{"formula": "crystalline InAs (F-43m) containing 6.25 Sn_In impurities per hundred In sites (1.1×10²¹ cm⁻³)", "case": "non-SOC calculation, ordered array of charge-neutral dopants, undoped r2SCAN+rVV10 cell parameters", "xc": "HSE06 on r2SCAN geometries", "remark": "this method missed its lab check; the sampled k-points may miss some valleys", "Fermi level above the valence band edge [eV]": 1.687, "rise of the absorption edge [eV]": 1.423, "optical effective mass of the electrons [m_e]": 0.255, "unscreened plasma energy [eV]": 2.45}
{"formula": "SiGe (F-43m) with P on 3.12% of the Ge sites (7.3×10²⁰ cm⁻³)", "case": "ordered alloy, periodic array of neutral dopants, at the undoped r2SCAN lattice, no spin-orbit coupling", "xc": "HSE06 on r2SCAN geometries", "remark": "this method missed its lab check", "Fermi level above the valence band edge [eV]": 1.304, "optical effective mass of the electrons [m_e]": 0.372, "unscreened plasma energy [eV]": 1.65}
{"formula": "SnO2 (P42/mnm) with Sb on 2.08% of the Sn sites (5.7×10²⁰ cm⁻³)", "case": "periodic array of neutral dopants, at the undoped r2SCAN lattice, no spin-orbit coupling", "xc": "LAK on r2SCAN geometries", "remark": "the same calculation in HSE06 missed its lab check", "Fermi level above the valence band edge [eV]": 2.955, "rise of the absorption edge [eV]": 0.899, "optical effective mass of the electrons [m_e]": 0.352, "unscreened plasma energy [eV]": 1.50}
{"formula": "F-43m GaAs host with silicon incorporated at 3.7% of the gallium lattice positions (8.1×10²⁰ cm⁻³)", "case": "neutral dopants in a periodic supercell, undoped r2SCAN lattice parameters, without SOC", "xc": "HSE06 on r2SCAN geometries", "remark": "this method missed its lab check; the sampled k-points may miss some valleys", "Fermi level above the valence band edge [eV]": 1.966, "rise of the absorption edge [eV]": 0.695, "optical effective mass of the electrons [m_e]": 0.204, "unscreened plasma energy [eV]": 2.35}
{"formula": "crystalline SiGe (F-43m) containing 6.25 Bi_Si impurities per hundred Si sites (1.5×10²¹ cm⁻³)", "case": "chemically ordered alloy, periodic neutral impurities, r2SCAN lattice of the undoped host, spin-orbit coupling neglected", "xc": "DFT (r2SCAN)", "remark": "the same calculation in HSE06 missed its lab check; the sampled k-points may miss some valleys", "Fermi level above the valence band edge [eV]": 1.024, "optical effective mass of the electrons [m_e]": 0.400, "unscreened plasma energy [eV]": 2.25}
{"formula": "Ga-doped ZnO (P63mc, 2.08% of Zn sites substituted, 8.8×10²⁰ cm⁻³)", "case": "neutral dopants in a periodic supercell, undoped r2SCAN lattice parameters, without SOC", "xc": "LAK on r2SCAN geometries", "remark": "the same calculation in HSE06 missed its lab check", "Fermi level above the valence band edge [eV]": 2.449, "rise of the absorption edge [eV]": 1.103, "optical effective mass of the electrons [m_e]": 0.438, "unscreened plasma energy [eV]": 1.67}
{"formula": "Te-doped Ge (Fd-3m, 3.12 at.% substitutional Te, 1.4×10²¹ cm⁻³)", "case": "periodic dopants in the neutral charge state, undoped r2SCAN lattice vectors, spin-orbit effects omitted, bottom of the conduction band taken at L", "xc": "DFT (r2SCAN)", "remark": "the same calculation in HSE06 missed its lab check; the sampled k-points may miss some valleys", "Fermi level above the valence band edge [eV]": 1.040, "rise of the absorption edge [eV]": 0.720, "optical effective mass of the electrons [m_e]": 0.249, "unscreened plasma energy [eV]": 3.89}
{"formula": "ZnO (P63mc) with Lu on 2.78% of the Zn sites (1.2×10²¹ cm⁻³)", "case": "periodic array of neutral dopants, at the undoped r2SCAN lattice, no spin-orbit coupling", "xc": "HSE06 on r2SCAN geometries", "remark": "this method missed its lab check", "Fermi level above the valence band edge [eV]": 3.618, "rise of the absorption edge [eV]": 1.249, "optical effective mass of the electrons [m_e]": 0.439, "unscreened plasma energy [eV]": 1.92}
{"formula": "Al-doped ZnO (P63mc, 6.25% of Zn sites substituted, 2.6×10²¹ cm⁻³)", "case": "neutral dopants in a periodic supercell, undoped r2SCAN lattice parameters, without SOC", "xc": "HSE06 on r2SCAN geometries", "remark": "this method missed its lab check", "Fermi level above the valence band edge [eV]": 4.021, "rise of the absorption edge [eV]": 1.746, "optical effective mass of the electrons [m_e]": 0.538, "unscreened plasma energy [eV]": 2.60}
{"formula": "3C-SiC:P (F-43m, [P] = 1.8×10²¹ cm⁻³, 3.7% of Si sites)", "case": "neutral dopants in a periodic supercell, undoped r2SCAN lattice parameters, without SOC", "xc": "TASK on r2SCAN geometries", "remark": "the same calculation in HSE06 missed its lab check", "Fermi level above the valence band edge [eV]": 2.683, "optical effective mass of the electrons [m_e]": 0.358, "unscreened plasma energy [eV]": 2.63}
{"formula": "β polymorph of Ga2O3 (C2/m) with 9.5×10²⁰ hafnium atoms per cm³ in place of 2.5% of its gallium atoms", "case": "periodically repeated neutral dopants, site with 6 O neighbors, r2SCAN lattice constants of the pristine host, no SOC", "xc": "HSE06 on r2SCAN geometries", "remark": "this method missed its lab check", "Fermi level above the valence band edge [eV]": 5.168, "rise of the absorption edge [eV]": 1.031, "optical effective mass of the electrons [m_e]": 0.410, "unscreened plasma energy [eV]": 1.79}
{"formula": "As-doped Si (Fd-3m, 3.12 at.% substitutional As, 1.5×10²¹ cm⁻³)", "case": "neutral dopants in a periodic supercell, undoped r2SCAN lattice parameters, without SOC", "xc": "DFT (r2SCAN)", "remark": "the same calculation in HSE06 missed its lab check", "Fermi level above the valence band edge [eV]": 1.115, "optical effective mass of the electrons [m_e]": 0.374, "unscreened plasma energy [eV]": 2.39}
{"formula": "Ge (Fd-3m) doped with 1.85 at.% substitutional As (8.1×10²⁰ cm⁻³)", "case": "periodic dopants in the neutral charge state, undoped r2SCAN lattice vectors, spin-orbit effects omitted, bottom of the conduction band taken at L", "xc": "DFT (r2SCAN)", "remark": "the same calculation in HSE06 missed its lab check; the Fermi level is uncertain; the sampled k-points may miss some valleys", "Fermi level above the valence band edge [eV]": 0.855, "rise of the absorption edge [eV]": 0.495}
{"formula": "InP (F-43m) with Te on 6.25% of the P sites (1.2×10²¹ cm⁻³)", "case": "periodic array of neutral dopants, at the undoped r2SCAN+rVV10 lattice, no spin-orbit coupling", "xc": "HSE06 on r2SCAN geometries", "remark": "this method missed its lab check; the sampled k-points may miss some valleys", "Fermi level above the valence band edge [eV]": 2.461, "rise of the absorption edge [eV]": 1.204, "optical effective mass of the electrons [m_e]": 0.289, "unscreened plasma energy [eV]": 2.42}
{"formula": "In-doped ZnO (P63mc, 6.25% of Zn sites substituted, 2.6×10²¹ cm⁻³)", "case": "neutral dopants in a periodic supercell, undoped r2SCAN lattice parameters, without SOC", "xc": "LAK on r2SCAN geometries", "remark": "the same calculation in HSE06 missed its lab check; the Fermi level is uncertain", "Fermi level above the valence band edge [eV]": 2.849, "rise of the absorption edge [eV]": 1.612}
{"formula": "SiGe (F-43m) with Bi on 1.56% of the Si sites (3.7×10²⁰ cm⁻³)", "case": "ordered alloy, periodic array of neutral dopants, at the undoped r2SCAN lattice, no spin-orbit coupling", "xc": "LAK on r2SCAN geometries", "remark": "the same calculation in HSE06 missed its lab check", "Fermi level above the valence band edge [eV]": 1.192}
{"formula": "In2O3 (Ia-3) with F on 2.08% of the O sites (9.5×10²⁰ cm⁻³)", "case": "periodic array of neutral dopants, at the undoped r2SCAN lattice, no spin-orbit coupling", "xc": "TASK on r2SCAN geometries", "remark": "the same calculation in HSE06 missed its lab check", "Fermi level above the valence band edge [eV]": 3.701, "rise of the absorption edge [eV]": 1.046, "optical effective mass of the electrons [m_e]": 0.398, "unscreened plasma energy [eV]": 1.82}
{"formula": "crystalline InGaZnO4 (R3m) at a substitutional W doping level of 3.1×10²¹/cm³ (Ga-site fraction 25%)", "case": "layered Ga/Zn ordering, periodically repeated neutral impurities of Cs symmetry, r2SCAN lattice of the pure host crystal, spin-orbit coupling not included", "xc": "TASK on r2SCAN geometries", "remark": "the same calculation in HSE06 missed its lab check; another form is close in energy, and other methods may prefer it; dopant states pin the Fermi level, so the carrier count is an estimate", "Fermi level above the valence band edge [eV]": 3.365, "rise of the absorption edge [eV]": 0.669}
{"formula": "β polymorph of Ga2O3 (C2/m) with 6.3×10²⁰ hafnium atoms per cm³ in place of 1.67% of its gallium atoms", "case": "periodically repeated neutral dopants, site with 6 O neighbors, r2SCAN lattice constants of the pristine host, no SOC", "xc": "LAK on r2SCAN geometries", "remark": "the same calculation in HSE06 missed its lab check", "Fermi level above the valence band edge [eV]": 4.100, "rise of the absorption edge [eV]": 0.864, "optical effective mass of the electrons [m_e]": 0.397, "unscreened plasma energy [eV]": 1.48}
{"formula": "3C-SiC:Sb (F-43m, [Sb] = 1.5×10²¹ cm⁻³, 3.12% of Si sites)", "case": "neutral dopants in a periodic supercell, undoped r2SCAN lattice parameters, without SOC", "xc": "LAK on r2SCAN geometries", "remark": "the same calculation in HSE06 missed its lab check", "Fermi level above the valence band edge [eV]": 2.690, "optical effective mass of the electrons [m_e]": 0.380, "unscreened plasma energy [eV]": 2.34}
{"formula": "La-doped ZnO (P63mc, 6.25% of Zn sites substituted, 2.6×10²¹ cm⁻³)", "case": "neutral dopants in a periodic supercell, undoped r2SCAN lattice parameters, without SOC", "xc": "HSE06 on r2SCAN geometries", "remark": "this method missed its lab check; the Fermi level is uncertain", "Fermi level above the valence band edge [eV]": 4.078, "rise of the absorption edge [eV]": 1.803}
{"formula": "F-43m SiGe host with antimony incorporated at 3.12% of the silicon lattice positions (7.3×10²⁰ cm⁻³)", "case": "chemically ordered alloy, periodic neutral impurities, r2SCAN lattice of the undoped host, spin-orbit coupling neglected", "xc": "TASK on r2SCAN geometries", "remark": "the same calculation in HSE06 missed its lab check", "Fermi level above the valence band edge [eV]": 1.303, "optical effective mass of the electrons [m_e]": 0.359, "unscreened plasma energy [eV]": 1.68}
{"formula": "F-43m SiGe host with antimony incorporated at 1.56% of the silicon lattice positions (3.7×10²⁰ cm⁻³)", "case": "chemically ordered alloy, periodic neutral impurities, r2SCAN lattice of the undoped host, spin-orbit coupling neglected", "xc": "DFT (r2SCAN)", "remark": "the same calculation in HSE06 missed its lab check", "Fermi level above the valence band edge [eV]": 0.909, "optical effective mass of the electrons [m_e]": 0.336, "unscreened plasma energy [eV]": 1.23}
{"formula": "GaAs (F-43m) with Si on 3.12% of the Ga sites (6.9×10²⁰ cm⁻³)", "case": "periodic array of neutral dopants, at the undoped r2SCAN lattice, no spin-orbit coupling", "xc": "LAK on r2SCAN geometries", "remark": "the same calculation in HSE06 missed its lab check; the sampled k-points may miss some valleys", "Fermi level above the valence band edge [eV]": 1.915, "rise of the absorption edge [eV]": 0.553, "optical effective mass of the electrons [m_e]": 0.214, "unscreened plasma energy [eV]": 2.10}
{"formula": "N-substituted 4H-SiC (P63mc, 2.08% of C atoms replaced, dopant density 1.0×10²¹ cm⁻³)", "case": "periodically repeated neutral dopants, k site coordinated by 4 Si, r2SCAN lattice constants of the pristine host, site symmetry 3m, no SOC", "xc": "HSE06 on r2SCAN geometries", "remark": "this method missed its lab check; another form is close in energy, and other methods may prefer it", "Fermi level above the valence band edge [eV]": 3.421, "optical effective mass of the electrons [m_e]": 0.410, "unscreened plasma energy [eV]": 1.84}
{"formula": "Si (Fd-3m) doped with 1.56 at.% substitutional As (7.7×10²⁰ cm⁻³)", "case": "neutral dopants in a periodic supercell, undoped r2SCAN lattice parameters, without SOC", "xc": "LAK on r2SCAN geometries", "remark": "the same calculation in HSE06 missed its lab check", "Fermi level above the valence band edge [eV]": 1.339, "optical effective mass of the electrons [m_e]": 0.387, "unscreened plasma energy [eV]": 1.66}
{"formula": "crystalline InGaZnO4 (R3m) at a substitutional H doping level of 3.1×10²¹/cm³ (O-site fraction 6.25%)", "case": "crystal with Ga and Zn in separate layers, periodic array of neutral dopants, site beside 1 Ga and 3 Zn, at the undoped r2SCAN lattice, no spin-orbit coupling", "xc": "TASK on r2SCAN geometries", "remark": "the same calculation in HSE06 missed its lab check; the Fermi level is uncertain", "Fermi level above the valence band edge [eV]": 4.585, "rise of the absorption edge [eV]": 1.923}
{"formula": "F-43m SiGe host with bismuth incorporated at 3.7% of the germanium lattice positions (8.7×10²⁰ cm⁻³)", "case": "chemically ordered alloy, periodic neutral impurities, r2SCAN lattice of the undoped host, spin-orbit coupling neglected", "xc": "TASK on r2SCAN geometries", "remark": "the same calculation in HSE06 missed its lab check", "Fermi level above the valence band edge [eV]": 1.272, "optical effective mass of the electrons [m_e]": 0.365, "unscreened plasma energy [eV]": 1.81}
{"formula": "crystalline InGaZnO4 (R3m) at a substitutional W doping level of 3.1×10²¹/cm³ (In-site fraction 25%)", "case": "non-SOC calculation, crystal with distinct Ga and Zn layers, ordered array of charge-neutral dopants, undoped lattice constants from r2SCAN", "xc": "TASK on r2SCAN geometries", "remark": "the same calculation in HSE06 missed its lab check; dopant states pin the Fermi level, so the carrier count is an estimate", "Fermi level above the valence band edge [eV]": 3.312, "rise of the absorption edge [eV]": 0.643}
{"formula": "crystalline InGaZnO4 (R3m) at a substitutional Zr doping level of 1.4×10²¹/cm³ (Zn-site fraction 11.1%)", "case": "non-SOC calculation, crystal with distinct Ga and Zn layers, ordered array of charge-neutral dopants, undoped lattice constants from r2SCAN", "xc": "HSE06 on r2SCAN geometries", "remark": "this method missed its lab check", "Fermi level above the valence band edge [eV]": 4.835, "rise of the absorption edge [eV]": 1.847, "optical effective mass of the electrons [m_e]": 0.600, "unscreened plasma energy [eV]": 2.50}
{"formula": "SnO2:Br (P42/mnm, 3.12% of the O sublattice, [Br] = 1.7×10²¹ cm⁻³)", "case": "periodic array of neutral dopants, at the undoped r2SCAN lattice, site symmetry m, no spin-orbit coupling", "xc": "DFT (r2SCAN)", "remark": "the same calculation in HSE06 missed its lab check; another form is close in energy, and other methods may prefer it", "Fermi level above the valence band edge [eV]": 3.332, "rise of the absorption edge [eV]": 1.782, "optical effective mass of the electrons [m_e]": 0.473, "unscreened plasma energy [eV]": 2.24}
{"formula": "crystalline InGaZnO4 (R3m) at a substitutional Sn doping level of 3.1×10²¹/cm³ (Ga-site fraction 25%)", "case": "non-SOC calculation, crystal with distinct Ga and Zn layers, ordered array of charge-neutral dopants, undoped lattice constants from r2SCAN", "xc": "LAK on r2SCAN geometries", "remark": "the same calculation in HSE06 missed its lab check; the Fermi level is uncertain", "Fermi level above the valence band edge [eV]": 3.548, "rise of the absorption edge [eV]": 1.574}